Ru₃Mn (space group P6₃/mmc, #194) by r²SCAN -> shear modulus G 132 GPa, modulus of elasticity 333 GPa
Si2BP (space group Cc) by r2SCAN+rVV10 -> shear modulus G 104 GPa, modulus of elasticity 244 GPa
BiCuOSe (space group P4/nmm) by r²SCAN -> shear modulus G 33 GPa, modulus of elasticity 88 GPa [observed: Young's modulus 76.5 GPa (tetragonal, ZrSiCuAs type)]
BaS3 (space group P-421m) by r²SCAN -> shear modulus G 23 GPa, modulus of elasticity 58 GPa
Ni₃MgSi₂ (space group P6₃/mmc, #194) by PBEsol -> shear modulus G 72 GPa, modulus of elasticity 185 GPa
Ga₇InO₁₂ (space group P1̄, #2) by r²SCAN -> shear modulus G 75 GPa, modulus of elasticity 196 GPa
Nb₂BiO₆ (space group C2/m, #12) by r²SCAN -> shear modulus G 52 GPa, modulus of elasticity 136 GPa
AlCr₄ (space group I4/m, #87), non-spin-polarized by r²SCAN -> shear modulus G 132 GPa, modulus of elasticity 333 GPa
Al₂SrAs₂O₇ (space group R3̄, #148) by r²SCAN -> shear modulus G 30 GPa, modulus of elasticity 78 GPa
FePSe (space group P2₁/c, #14) by r²SCAN -> shear modulus G 126 GPa, modulus of elasticity 293 GPa
Cd₃Hg₂SeS₄ (space group Imm2, #44) by r²SCAN -> shear modulus G 16 GPa, modulus of elasticity 43 GPa
ZrSrP₂ (space group R3̄m, #166) by r²SCAN -> shear modulus G 55 GPa, modulus of elasticity 134 GPa